DFT results

[SOGGA11] In1 Rh1 Ru1 Sn1 (F-43m, cubic): density of states within about 0.2 eV of the Fermi energy = 0.593 states/eV per atom, average electron speed at the Fermi level = 3.439 10⁵ m/s, isotropic shear modulus μ (Hill approximation) = 44.23 GPa, polycrystalline Young's modulus (Hill) = 120.9 GPa, C11 = 196.6 GPa, C12 = 129.2 GPa